First-principles data

Crystal; Symmetry; Case; Theory; Remark; Result
B20 CrGe; -; -; LDA; -; "near-Fermi-level density of states (DOS, window half-width ≈ 0.2 eV) 0.939 states/eV per atom; spin polarisation of the electronic states near the Fermi level 35.05 %; maximum site-projected spin moment 0.899 Bohr magnetons"
Al₄NbPt₂W₂; C222; at 2 gigapascals; PBEsol; doubtful: the average over energy may be far from the value at the Fermi level itself, and can even change the other way; near-Fermi-level density of states (DOS, window half-width ≈ 0.2 eV) 0.710 states/eV per atom
CuNi₂Se₆; C2/m; -; mBEEF; -; near-Fermi-level density of states (DOS, window half-width ≈ 0.2 eV) 0.434 states/eV per atom
PdCo2PtSn2; P3m1; on the lattice of PdCo2PtGe2; r2SCAN+rVV10; -; near-Fermi-level density of states (DOS, window half-width ≈ 0.2 eV) 0.605 states/eV per atom
AgAl₄; R3̄m; uniaxial strain ∥ [11̄00]: -3.6%; PBEsol; -; "near-Fermi-level density of states (DOS, window half-width ≈ 0.2 eV) 0.319 states/eV per atom; energy relative to the unstrained structure 5.949 meV per atom; uniaxial stress (tension positive) -3.811 GPa"
Mn₂NSb; P6̄m2; -; HSE06; not the ground state; "near-Fermi-level density of states (DOS, window half-width ≈ 0.2 eV) 0.333 states/eV per atom; spin polarisation of the electronic states near the Fermi level 49.87 %; maximum site-projected spin moment 4.223 Bohr magnetons"
Co₄Hf₅W; P4/mmm; -; MS-PBEl; -; "near-Fermi-level density of states (DOS, window half-width ≈ 0.2 eV) 0.587 states/eV per atom; spin polarisation of the electronic states near the Fermi level 31.78 %; maximum site-projected spin moment 1.361 Bohr magnetons"
CoFeGeMo; F4̄3m; -; LDA; -; "near-Fermi-level density of states (DOS, window half-width ≈ 0.2 eV) 1.159 states/eV per atom; mean Fermi speed 1.948 10⁵ m/s; spin polarisation of the electronic states near the Fermi level -14.76 %; maximum site-projected spin moment 1.046 Bohr magnetons"
WPd2Ag; P4/mmm; at 16 GPa; PBEsol; -; "near-Fermi-level density of states (DOS, window half-width ≈ 0.2 eV) 0.927 states/eV per atom; mean Fermi speed 3.751 10⁵ m/s"
C₅Hf₂Nb₂W; R3m; +1.6% (0001) biaxial strain, out-of-plane dimension fixed; r2SCAN; -; "near-Fermi-level density of states (DOS, window half-width ≈ 0.2 eV) 0.263 states/eV per atom; energy relative to the unstrained structure 12.77 meV per atom; average in-plane stress (tensile positive) 10.69 GPa"
Ba₂CuF₂O₂; I4/mmm; -; WC; -; near-Fermi-level density of states (DOS, window half-width ≈ 0.2 eV) 0.107 states/eV per atom
Ge₂Li; R3̄m; uniaxial strain ∥ [0001]: +3%; SCAN+rVV10; -; "near-Fermi-level density of states (DOS, window half-width ≈ 0.2 eV) 0.351 states/eV per atom; mean Fermi speed 6.886 10⁵ m/s"
Fe₂Sn; P3̄m1; -; PBEsol; -; "near-Fermi-level density of states (DOS, window half-width ≈ 0.2 eV) 1.096 states/eV per atom; spin polarisation of the electronic states near the Fermi level -44.94 %; maximum site-projected spin moment 2.624 Bohr magnetons"
Y2ScIrAl3Sn2; Amm2; on the lattice of Y2ScIrGa3Sn2; r2SCAN; -; near-Fermi-level density of states (DOS, window half-width ≈ 0.2 eV) 0.268 states/eV per atom
AsCoIrLaP; C222; -; HISS; -; near-Fermi-level density of states (DOS, window half-width ≈ 0.2 eV) 0.279 states/eV per atom
As₃B₂In₂Sb; Fmm2; -; r2SCAN; -; near-Fermi-level density of states (DOS, window half-width ≈ 0.2 eV) 0.042 states/eV per atom
WNbPt2; Cmmm; on the lattice of WMoPt2; r2SCAN; -; "near-Fermi-level density of states (DOS, window half-width ≈ 0.2 eV) 0.684 states/eV per atom; mean Fermi speed 4.615 10⁵ m/s; G_VRH 151.7 GPa; Young's modulus E in the Hill approximation 393.7 GPa; polycrystalline Poisson's ratio ν (Hill average) 0.298; vL (polycrystal) 5.388 km s⁻¹"
Al₆MnPb₂; P6̄2m; -; r2SCAN; -; "near-Fermi-level density of states (DOS, window half-width ≈ 0.2 eV) 0.343 states/eV per atom; spin polarisation of the electronic states near the Fermi level -24.25 %; maximum site-projected spin moment 1.511 Bohr magnetons"
Y3Pd2In3; P-62m; -2.4% biaxial strain in the (0001) plane; r2SCAN; doubtful; "near-Fermi-level density of states (DOS, window half-width ≈ 0.2 eV) 0.650 states/eV per atom; energy relative to the unstrained structure 9.671 meV per atom"
Ga₂MoTa₂; P4/mbm; -; PBEsol; -; near-Fermi-level density of states (DOS, window half-width ≈ 0.2 eV) 0.291 states/eV per atom
AlFe₃Ti₂; P4/mmm; uniaxial strain ∥ [001]: +2%; r2SCAN; -; "near-Fermi-level density of states (DOS, window half-width ≈ 0.2 eV) 0.840 states/eV per atom; energy relative to the unstrained structure 4.478 meV per atom; uniaxial stress (tension positive) 6.247 GPa"
AlCo₂Cu₂Ni; Imm2; lattice fixed to that of IrCo₂Cu₂Al; HSE06; -; "near-Fermi-level density of states (DOS, window half-width ≈ 0.2 eV) 0.335 states/eV per atom; spin polarisation of the electronic states near the Fermi level -14.87 %; maximum site-projected spin moment 2.246 Bohr magnetons"
NbNi; Pmma; uniaxial strain ∥ [001]: +2.4%; LDA; -; "near-Fermi-level density of states (DOS, window half-width ≈ 0.2 eV) 1.058 states/eV per atom; mean Fermi speed 3.031 10⁵ m/s"
WTi; Cmm2; -; WC; -; near-Fermi-level density of states (DOS, window half-width ≈ 0.2 eV) 1.369 states/eV per atom